Calculations on Pb3Cd5S8 [P3m1] with DFT-r2SCAN (remark: doubtful) yield an average electron effective mass of 0.93 m_e.
Calculations on rhombohedral bismuth ferrite ([1-100]–[11-20] shear strain: +1.8%) with DFT-PBEsol yield an average electron effective mass of 3.90 m_e.
Calculations on ScIn5B2N8 [P3m1] with TM (remark: doubtful: the gap is so narrow that the bands may be inverted) yield an average electron effective mass of 0.07 m_e.
Calculations on C6H10N4O [#2] with HSE06+D3 yield an average electron effective mass of 2.48 m_e.
With DFT-PBEsol, we obtain for AgF2H [#166] ((0001)-plane biaxial strain: -1%) an average electron effective mass of 0.55 m_e.
Calculations on post-perovskite alumina with DFT-r2SCAN yield an average electron effective mass of 0.38 m_e.
Calculations on Ga3Se2S [#156] with HSE06+D3 yield an average electron effective mass of 0.22 m_e.
With r²SCAN-L, we obtain for Sn2LiCl5 [#1] ((001)-plane biaxial strain: +1%) (remark: doubtful) an average electron effective mass of 0.71 m_e.